Computed values

## CdZn2S2Se (space group I-4m2), +1% uniaxial strain along [100]
optB88-vdW results
cell volume per atom: 23.4 Å³/atom